{"formula": "AlN (wurtzite), Zn content 12.5% and Sn content 12.5% of cation sites", "case": "stress-free, one quasi-random Al36Zn6Sn6N48 cell, single domain", "xc": "DFT (LDA)", "remark": "not checked against measurements", "piezoelectric constant e33 [C/m²]": 1.56, "piezoelectric constant e31 [C/m²]": -0.68, "piezoelectric constant e15 [C/m²]": -0.41, "piezoelectric constant e31,f of a clamped film [C/m²]": -1.18}
{"formula": "gas-phase dissociative electron attachment e⁻ + Si(CH2Ph)(OMe)3 → Si(OMe)3⁻ + CH2Ph", "xc": "r2SCAN-D4//ωB97X-D3(BJ)", "remark": "not checked against measurements", "thermochemical threshold energy at 0 K [eV]": 2.03}
{"formula": "bare Ru(0001) surface", "case": "reaction HexSH → C6H13S* + H* (by S-H scission; HexSH = hexanethiol), 1.01 nm² cell", "xc": "r2SCAN+rVV10", "remark": "not checked against measurements", "reaction energy (from the separated reactants to the adsorbed products) [eV]": -3.78}
{"formula": "aniline adsorbed on TiN(111), with a full layer of NH in the places of the next N", "case": "coverage 1.08 per nm², intact", "xc": "RPA@PBEsol//r2SCAN+rVV10", "remark": "not checked against measurements; an idealized termination", "adsorption energy (negative if bound) [eV]": -0.47}
{"formula": "gas-phase dissociative ionization e⁻ + GaF3(SMe2) → GaF3 + Me2S⁺ + 2 e⁻", "xc": "ωB97M-V//ωB97X-D3(BJ)", "remark": "not checked against measurements", "thermochemical threshold energy at 0 K [eV]": 9.89}
{"formula": "pristine W(110)", "case": "C atom (in C6H18HfN3; bonded to 3 H and N; one of 6 alike) of the adsorbed product of the step Hf(NMe2)4 → Hf(NMe2)3* + NMe2*, coverage 0.88 per nm²", "xc": "r2SCAN ΔSCF on r2SCAN+rVV10 geometries", "remark": "not checked against measurements; the product may have lower forms", "core-level C 1s binding-energy shift (relative to C bonded to 3 H and N in gaseous Hf(NMe2)4, after adding the adsorbate-free surface's work function) [eV]": -0.55, "initial-state part of the C 1s shift (relative to C bonded to 3 H and N in gaseous Hf(NMe2)4, after adding the adsorbate-free surface's work function) [eV]": 1.93, "final-state (screening) part of the C 1s shift (relative to C bonded to 3 H and N in gaseous Hf(NMe2)4, after adding the adsorbate-free surface's work function) [eV]": -2.48}
{"formula": "Bi6 cluster adsorbed on Si(111) with 1 ML H (H to top Si atom ratio of 1:1)", "case": "lowest form found, unreacted with the surface", "xc": "HSE06+D3(BJ)//r2SCAN+rVV10", "remark": "the same calculation in r2SCAN+rVV10 missed its lab check", "binding energy per atom against free atoms (positive if bound) [eV]": 2.24, "energy to split into adsorbed clusters of 4 and 2 atoms [eV]": 1.63}
{"formula": "the reaction SiH2Cl2* → SiHCl2* + H* on Si-terminated C54-TiSi2(111)", "xc": "RPBE//rev-vdW-DF2", "remark": "no saddle, as the path falls straight to the products; the reactant is unbound in this method, so this means little; the top lies below the separated reactants or products", "energy of the proposed path's top above the adsorbed reactant [eV]": -0.12}
{"formula": "SiO2 (amorphous, surface OH: 4.1 nm⁻²)", "case": "band of the O-H stretch of hydrogen-bonded OH bonded to Si (the higher in wavenumber of 2 such; one mode per cell) at the reacting site before the step O-H* + O-SiH3* → (O)2SiH2* + H2 (earlier: SiH3(NiPr2) binds at O-H and loses NiPr2 as HNiPr2), 1.5 nm² cell", "xc": "DFT (PBEsol)", "remark": "such values missed their lab check in r2SCAN+rVV10; one small patch, and a learned potential made the glass", "harmonic wavenumber [cm-1]": 3464}
{"formula": "InGaZnO4 in a low-density amorphous state at 4.75 g/cm³", "case": "O atom (bonded to 3 In and 1 Ga; to 2 In and 1 Ga without the defect; 3.49 Å from the defect) at interstitial H (charge +1; as a hydroxyl; nearest metals Zn at 2.4 Å, Ga at 2.5 Å, Ga at 2.6 Å, In at 2.8 Å and In at 3.0 Å)", "xc": "HSE06 on r2SCAN geometries", "remark": "such values missed their lab check; a learned potential made the glass; includes a lasting rearrangement of the glass", "quadrupole coupling C_Q of ¹⁷O [MHz]": -3.32}
{"formula": "dimolybdenum nitride (Mo2N)", "sg": "I41/amd", "case": "vacancy-mediated migration of Au, on Mo's site, paired with a vacancy of Mo, rich limits set by the pure elements or spontaneous vacancies, ignoring other compounds", "xc": "optB86b-vdW on r2SCAN geometries", "remark": "the same calculation in r2SCAN missed its lab check; the host's order may not be its lowest; the perfect host can distort, which makes this less sure; may not be converged with the cell's size; diffusion in real samples may be far faster", "activation energy of diffusion with equilibrium vacancies (Mo-rich) [eV]": 2.71, "activation energy of diffusion with equilibrium vacancies (N-rich) [eV]": 2.46}
{"formula": "zinc-blende indium(III) phosphide", "sg": "F-43m", "case": "Ga-for-P substitution (GaP), net spin 1 μB at charge -1 and 0 μB at charge -2", "xc": "DD-r2SCAN", "remark": "from an extrapolated curve; such barriers missed their lab check, and real ones can be far lower", "classical capture barrier from the configuration-coordinate curves (hole capture at charge -2) [eV]": 1.31}
{"formula": "C15 Pd2Sr", "case": "r2SCAN structure", "xc": "PBEsol + Boltzmann transport with a constant mean free path", "remark": "the same calculation in r2SCAN missed its lab check; the mean Hall coefficient's sign depends on the scattering that is assumed", "ordinary weak-field Hall coefficient at 295 K (negative if electron-like) [×10⁻¹⁰ m³/C]": -4.83}
{"formula": "bare Cu(111) surface", "case": "reaction Hf(NMe2)4 → C8H23HfN4* + H* (by C-H scission; Hf(NMe2)4 = tetrakis(dimethylamido)hafnium) at a full inhibitor layer of methanethiol (bound by MeSH → CH3S* + ½ H2; 6.1 per nm²), 1.48 nm² cell, gas at 10 Pa", "xc": "transition-state theory on r2SCAN+rVV10", "remark": "not checked against measurements; an unconfirmed saddle; assumes that the H is carried off; other bonds change too; the inhibitors move aside, over an unknown barrier; with estimated vibrations", "log10 of the net rate per site in s⁻¹, ignoring competing reactions (150 °C)": -21.2, "log10 of the net rate per site in s⁻¹, ignoring competing reactions (250 °C)": -18.2, "log10 of the net rate per site in s⁻¹, ignoring competing reactions (350 °C)": -16.1}
{"formula": "4H-SiC (P63mc) with Ga on 6.25% of the C sites (3.0×10²¹ cm⁻³)", "case": "periodic array of neutral dopants, site beside 4 Si (hexagonal), at the undoped r2SCAN lattice, site symmetry 3m, no spin-orbit coupling", "xc": "HSE06 on r2SCAN geometries", "remark": "not checked against measurements; another form is close in energy, and other methods may prefer it; the valence band edge is ill-defined", "calculated mean energy of the second-lowest minority-spin impurity band in the gap (above the valence band edge) [eV]": 1.11, "calculated bottom of the second-lowest minority-spin impurity band in the gap (above the valence band edge) [eV]": 0.56, "calculated top of the second-lowest minority-spin impurity band in the gap (above the valence band edge) [eV]": 2.96, "filling of the second-lowest minority-spin impurity band in the gap [%]": 89, "share on Ga of the second-lowest minority-spin impurity band in the gap [%]": 32, "share on Ga's neighbors of the second-lowest minority-spin impurity band in the gap [%]": 27}
{"formula": "H-decorated O vacancy near the interface of amorphous Al2O3 on amorphous InGa3Zn2O8", "case": "0.7 Å into the amorphous Al2O3 from interface 1", "xc": "TASK", "remark": "one site in one model; the passivant doesn't stay bonded at the defect; includes a wider rearrangement of the stack; the same calculation in HSE06 missed its lab check", "transition level above valence band of amorphous InGa3Zn2O8 (+3/+1) [eV]": 1.98}